Relaxed structures from a DFT study of an O vacancy near the interface of HfSiO4 on Si(001)

They can include metastable forms and reference structures, such as a clean host or a free molecule. Learned potentials proposed many of the starting structures, and made any amorphous part.

A periodic cell (H8Hf38O175Si246), relaxed in HSE06:
467
Lattice="10.8885 10.8885 0 -10.8885 10.8885 0 -1.2979 0.0441 32.6726" pbc="T T T"
O 1.142 3.973 0.092
O -1.627 12.305 0.142
O 1.178 14.832 0.097
O 3.59 17.706 0.087
O 9.246 12.328 0.161
Si 4.68 5.87 0.34
Si 2.406 8.113 0.448
Si 4.82 16.663 0.448
Si 0.237 5.29 0.484
Si -5.27 10.255 0.469
Si 5.621 10.268 0.493
Si 0.233 16.124 0.471
Si -2.771 13.38 0.623
Si 8.113 13.408 0.637
Si 2.234 2.926 0.747
Si -3.473 8.671 0.661
Si 7.411 8.681 0.652
Si -0.554 11.218 0.739
Si 10.344 11.242 0.701
Si 2.549 18.814 0.739
Si 2.256 13.782 0.767
Si -1.574 4.216 1.736
Si -1.587 15.085 1.725
Si -4.457 6.886 1.809
Si 6.352 6.911 1.75
Si 3.794 9.507 1.813
Si -4.417 12.153 1.759
Si 6.487 12.157 1.776
Si 3.796 4.225 1.861
Si -7.056 9.537 1.865
Si -1.741 9.596 1.937
Si 9.175 9.589 1.899
Si 3.831 15.047 1.91
Si 1.026 1.435 2.049
Si 1.129 6.87 1.978
Si 1.02 12.315 2.066
Si 1.092 17.625 2.069
Si -3.063 16.403 3.044
Si -3.017 5.506 3.102
Si -5.725 13.629 3.108
Si -0.341 8.202 3.229
Si -8.435 10.904 3.229
Si 2.458 10.885 3.218
Si 5.184 13.589 3.16
Si -0.344 19.078 3.226
Si -0.325 2.876 3.288
Si 2.473 5.519 3.334
Si -5.78 8.165 3.295
Si 5.084 8.185 3.276
Si 7.849 10.942 3.29
Si -3.072 10.951 3.304
Si -0.335 13.759 3.293
Si 2.494 16.327 3.391
Si -7.095 12.313 4.548
Si -4.352 15 4.477
Si 6.548 14.992 4.503
Si -1.738 17.72 4.534
Si 1.07 4.162 4.648
Si -1.707 6.838 4.563
Si -4.414 9.555 4.63
Si 1.065 9.55 4.572
Si 6.479 9.556 4.608
Si -1.687 12.342 4.609
Si 3.793 12.28 4.566
Si 9.214 12.343 4.605
Si 1.066 20.432 4.568
Si 3.801 6.856 4.693
Si 1.062 15.006 4.685
Si 3.804 17.729 4.704
Si 2.429 2.754 5.949
Si 5.197 5.45 5.929
Si 7.844 8.187 5.949
Si -0.292 10.944 5.917
Si 10.601 10.942 5.913
Si -3.039 13.689 5.948
Si 5.204 16.332 5.946
Si -0.345 16.399 5.941
Si -0.327 5.513 5.957
Si -3.036 8.19 5.962
Si 2.404 8.221 5.988
Si -5.769 10.947 5.951
Si 5.131 10.931 5.958
Si 2.43 13.609 5.973
Si 7.863 13.678 5.96
Si 2.404 19.106 5.986
Si 1.067 1.389 7.312
Si -1.661 4.137 7.328
Si 3.808 4.115 7.286
Si -4.369 6.819 7.339
Si 6.514 6.818 7.331
Si 1.038 6.857 7.317
Si -7.119 9.587 7.331
Si -1.65 9.572 7.276
Si 3.773 9.58 7.338
Si 9.235 9.568 7.266
Si -4.391 12.304 7.292
Si 1.06 12.263 7.331
Si 6.502 12.297 7.297
Si -1.67 15.026 7.323
Si 3.806 14.993 7.292
Si 1.026 17.742 7.306
Si 2.429 5.483 8.63
Si -3.022 10.924 8.63
Si 7.869 10.917 8.631
Si 2.422 16.369 8.623
Si -0.296 2.757 8.672
Si -3.01 5.477 8.714
Si -5.75 8.2 8.674
Si -0.307 8.223 8.665
Si 5.139 8.194 8.679
Si -8.474 10.933 8.703
Si 2.417 10.923 8.713
Si -0.303 13.648 8.671
Si -5.735 13.656 8.661
Si 5.156 13.651 8.665
Si -3.015 16.367 8.71
Si -0.311 19.11 8.659
Si -1.683 1.385 10.009
Si 1.095 4.125 10.007
Si -7.132 6.832 10.019
Si 3.76 6.831 10.029
Si -1.647 6.867 10.037
Si -9.839 9.547 10.041
Si -4.361 9.564 10.017
Si 6.529 9.56 10.019
Si -7.079 12.305 10.021
Si -1.686 12.276 10.011
Si 3.809 12.302 10.025
Si 1.09 15.015 10.006
Si -1.65 17.756 10.034
Si -4.39 4.107 10.054
Si 1.052 9.543 10.051
Si -4.392 14.997 10.054
Si -3.048 2.713 11.405
Si -5.763 5.487 11.389
Si -0.264 5.499 11.354
Si -8.479 8.182 11.412
Si -3.016 8.205 11.409
Si 2.411 8.18 11.42
Si -11.219 10.91 11.365
Si -5.718 10.938 11.368
Si -0.331 10.911 11.365
Si 5.171 10.936 11.37
Si -3.051 13.603 11.406
Si -8.409 13.683 11.376
Si 2.477 13.683 11.374
Si -5.76 16.374 11.396
Si -0.267 16.388 11.354
Si -3.016 19.091 11.412
Si -1.65 4.128 12.644
Si -9.797 12.279 12.619
Si 1.089 12.28 12.62
Si -1.652 15.016 12.646
Si -4.406 6.842 12.745
Si -7.067 9.568 12.7
Si 3.822 9.568 12.704
Si 1.061 6.812 12.805
Si -1.67 9.572 12.784
Si -4.413 12.254 12.828
Si 6.476 12.254 12.827
Si -7.067 15.021 12.814
Si 3.819 15.022 12.809
Si -4.405 17.73 12.752
Si 1.06 17.703 12.8
Si -1.669 20.459 12.785
Si -0.242 2.769 13.914
Si -0.246 13.656 13.918
Si -3.043 5.412 14.024
Si -8.453 10.94 13.99
Si 2.435 10.943 13.99
Si -3.043 16.299 14.029
Si -0.33 8.182 14.14
Si -5.728 8.255 14.123
Si 5.16 8.256 14.127
Si -0.329 19.071 14.14
Si 2.461 5.486 14.19
Si -3.056 10.872 14.195
Si 7.833 10.872 14.194
Si -5.743 13.645 14.228
Si 5.144 13.646 14.224
Si 2.459 16.374 14.186
Si -1.59 1.456 15.269
Si -1.593 12.343 15.275
Si 1.052 4.045 15.4
Si -1.806 6.833 15.41
Si -9.744 9.565 15.374
Si 1.143 9.566 15.372
Si 1.05 14.934 15.4
Si -1.805 17.722 15.411
Si -7.036 6.882 15.524
Si 3.851 6.883 15.53
Si -7.224 12.279 15.491
Si 3.663 12.283 15.492
Si -4.285 4.08 15.554
Si -4.285 14.967 15.561
Si -4.373 9.492 15.67
Si 6.515 9.496 15.671
Si -0.504 5.311 16.562
Si -11.03 11.085 16.563
Si -0.143 11.083 16.565
Si -0.505 16.199 16.562
Si -5.267 5.883 16.686
Si -5.267 16.773 16.688
Si -2.531 2.972 16.786
Si -8.156 8.534 16.805
Si 2.729 8.539 16.807
Si -5.998 10.792 16.812
Si 4.887 10.796 16.813
Si -2.531 13.859 16.796
Si -3.562 7.545 16.879
Si -8.888 13.33 16.867
Si 1.996 13.331 16.871
Si -3.562 18.437 16.875
O -1.529 4.209 17.219
O -1.528 15.098 17.222
O -9.997 12.156 17.313
O 0.89 12.155 17.314
O -7.053 9.649 17.508
O 3.833 9.654 17.508
H -0.908 10.341 17.597
H -0.912 21.235 17.593
O 0.302 6.188 17.661
O 0.304 17.074 17.661
O -2.676 2.065 18.103
H -5.655 5.518 18.07
O -5.532 11.691 18.107
O 5.348 11.696 18.109
O -2.671 12.958 18.118
H -5.651 16.412 18.074
O -8.809 8.202 18.266
O 2.069 8.216 18.269
O -8.537 13.846 18.357
O 2.341 13.847 18.363
O -3.247 7.533 18.49
O -3.246 18.425 18.486
Hf 0.591 7.163 19.297
Hf 0.595 18.05 19.296
O -7.725 11.529 19.627
O 3.157 11.533 19.632
Si -6.094 11.882 19.606
Si 4.789 11.884 19.608
O -0.964 8.556 19.776
O -11.198 11.334 19.833
O -0.316 11.335 19.846
O -0.961 19.445 19.769
Hf -7.682 9.412 19.885
Hf 3.199 9.417 19.892
Hf -2.046 1.723 19.956
O -1.065 5.88 20.013
Hf -2.049 12.615 19.974
Hf -9.353 12.99 19.995
Hf 1.529 12.99 20.003
O -1.068 16.769 20.012
O -6.728 7.727 20.067
O 4.158 7.734 20.055
O -0.105 3.254 20.158
O -5.79 13.334 20.218
O 5.094 13.333 20.227
O -0.115 14.139 20.166
O 1.962 6.252 20.301
O -9.607 9.214 20.323
O 1.277 9.216 20.337
O -3.378 11.28 20.318
O 7.509 11.283 20.306
O -6.538 15.94 20.251
O 4.35 15.933 20.255
O 1.961 17.136 20.304
Hf -2.637 7.285 20.359
Hf -2.636 18.179 20.353
O -2.548 3.636 20.46
Si -0.222 9.838 20.512
O -5.678 10.533 20.475
O 5.206 10.538 20.477
O -2.555 14.527 20.478
Si -0.216 20.727 20.5
Si -1.159 4.386 20.728
Si 3.528 6.379 20.716
Si -1.164 15.278 20.733
Si 3.527 17.259 20.722
Si -6.626 14.511 21.002
Si 4.259 14.508 21.011
O -8.163 14.062 21.091
O 2.719 14.062 21.098
O -3.283 8.978 21.271
O 7.597 8.984 21.265
Si -4.258 10.351 21.445
Si 6.629 10.362 21.441
O -3.818 6.224 21.666
O -3.822 17.12 21.66
O -9.48 11.833 21.896
O 1.388 11.835 21.907
O -1.544 1.644 22.109
O -7.708 9.749 22.053
O 3.175 9.759 22.062
O -0.61 9.895 22.073
O -1.555 12.533 22.141
O -0.6 20.786 22.06
O -0.91 4.731 22.299
O -7.258 6.585 22.298
O 3.632 6.607 22.291
O -0.91 15.623 22.302
O -1.587 18.247 22.346
O -1.583 7.355 22.35
O -5.957 14.762 22.489
O 4.923 14.759 22.502
O -5.138 9.229 22.611
O 5.743 9.24 22.614
Si -8.204 11.171 22.719
Si 2.666 11.176 22.729
O -3.958 11.424 22.671
O 6.932 11.442 22.66
O -7.03 12.218 22.931
O 3.826 12.235 22.946
Si 8.038 12.54 23.128
Si -1.212 6.032 23.223
Hf -3.526 7.993 23.199
Si -2.866 12.525 23.156
Si -1.215 16.927 23.221
Hf -3.535 18.886 23.186
Hf -4.31 5.026 23.332
Hf -6.741 8.18 23.336
Hf 4.14 8.192 23.345
Hf -11.054 11.268 23.315
Hf -0.182 11.263 23.333
Hf -4.317 15.924 23.325
O -3.531 3.093 23.373
O -3.574 13.955 23.395
O -5.135 6.949 23.894
O 5.747 6.951 23.89
O -8.782 7.966 24.043
O 2.093 7.978 24.037
O -2.62 5.891 24.057
O -9.022 10.88 24.1
O 1.848 10.88 24.112
O -2.624 16.777 24.05
O 0.057 6.179 24.185
Hf -6.236 13.537 24.184
Hf 4.588 13.565 24.206
O 0.053 17.073 24.183
O -1.978 11.845 24.384
O 8.925 11.863 24.352
O -3.01 9.088 24.696
O 7.869 9.109 24.663
Si 1.362 6.794 24.887
Si 1.352 17.687 24.896
O -0.223 10.003 24.98
O -5.156 12.159 25.032
O 5.692 12.194 25.023
O -0.217 20.899 24.953
O -5.24 4.374 25.171
O 2.459 5.638 25.2
O -6.899 9.178 25.193
O 3.955 9.187 25.213
O -5.224 15.265 25.163
O 2.433 16.524 25.236
O -7.805 13.987 25.297
O 3.038 13.991 25.348
Hf -9.13 9.412 25.728
Hf 1.738 9.411 25.74
Hf -2.011 10.272 25.843
Hf 8.877 10.293 25.799
Si 2.574 4.354 26.179
O 0.989 7.645 26.211
Si 2.549 15.255 26.232
O 0.971 18.553 26.206
Si -4.95 11.957 26.597
Si 5.925 11.977 26.582
Si -6.347 9.254 26.72
Si 4.519 9.273 26.736
O 1.117 4.208 26.896
O 7.45 11.526 26.921
O -1.049 1.14 26.963
O -3.433 11.497 26.97
O -1.046 12.004 27.025
O 1.105 15.112 26.97
O -5.202 8.176 27.105
O 5.663 8.19 27.098
O -5.844 10.731 27.088
O 5.038 10.749 27.082
Hf -5.145 4.42 27.222
O -9.682 10.593 27.223
Hf -5.133 15.294 27.203
O 1.196 10.568 27.266
O -5.211 13.367 27.298
O 5.679 13.38 27.307
O -7.26 15.472 27.421
O -1.89 20.041 27.414
O -1.858 9.15 27.478
O 3.621 15.489 27.456
O -7.712 9.075 27.55
O 3.171 9.087 27.592
O -3.22 15.58 27.741
O -3.229 4.726 27.751
Si -10.674 11.623 27.83
Si 0.221 11.605 27.891
O 1.148 12.849 28.446
O -9.746 12.859 28.4
Si 5.814 7.638 28.638
O -5.678 17.017 28.624
Hf 0.629 4.05 28.738
O -5.681 6.141 28.658
Si -5.057 7.644 28.655
Hf -2.462 11.928 28.727
Hf 8.416 11.958 28.679
Hf 0.623 14.943 28.811
O -1.298 3.19 28.86
O -1.293 14.061 28.91
Si -2.397 19.758 28.911
Si -2.205 4.583 28.993
O -3.473 7.659 29.041
Si -2.36 8.851 28.978
Si -2.211 15.452 28.995
O -3.491 18.553 29.006
O -0.871 5.576 29.087
O -7.351 11.694 29.093
O 3.555 11.683 29.118
O -0.891 16.459 29.078
O -11.472 11.164 29.194
O -0.562 11.146 29.269
O -3.001 10.219 29.545
O 7.856 10.243 29.471
O -5.603 14.683 29.539
O 5.294 14.699 29.548
O 1.66 5.668 29.567
O 4.92 8.528 29.628
O -5.956 8.552 29.62
Si -8.577 12.549 29.593
Si 2.331 12.542 29.621
Hf 3.704 5.013 29.667
Hf -7.527 9.745 29.697
Hf 3.371 9.74 29.74
Hf 3.705 15.912 29.717
O 1.639 16.568 29.664
O -3.699 12.933 29.796
O 7.203 12.95 29.792
O -1.072 19.373 29.83
O -1.024 8.467 29.906
O -8.467 14.165 29.871
O 2.44 14.157 29.91
O -9.269 8.759 29.951
O 1.625 8.697 30.102
O -3.119 4.529 30.338
O -3.139 15.409 30.331
Si -4.303 3.389 30.433
Hf 0.275 6.95 30.414
Si -4.316 14.265 30.428
Hf 0.193 17.885 30.414
O -9.321 11.548 30.632
O 1.6 11.51 30.652
Hf -10.698 10.085 30.766
Hf 0.222 10.056 30.84
O 3.929 5.42 31.552
O -7.045 10.246 31.591
O 3.881 10.259 31.6
O 3.975 16.27 31.606
O -0.943 16.99 31.738
O -0.911 6.171 31.753
H 6.535 8.347 31.95
H -4.329 8.322 31.969
O -4.762 14.064 31.956
O 6.132 14.081 31.96
O -1.043 10.667 32.147
O -11.936 10.784 32.066
O 0.404 19.306 32.073
H 1.645 13.126 32.336
H -9.269 13.169 32.307
O 2.117 6.9 32.513
